First-principles data

compound; space group; functional; volume [Å³ per atom]
Mo₃SiC₂; P6₃/mmc; r2SCAN; 11.9